Computed values

| compound | symmetry | case | functional | remark | energy relative to the P3m1 order with 7% unlike pairs [meV/atom] |
|---|---|---|---|---|---|
| trigonal TaW2Mo2C5 | P3m1 | P3m1 ordering, 20% unlike pairs | DFT (PBE) | doubtful: it includes the strain energy of another functional's geometry | 0.397 |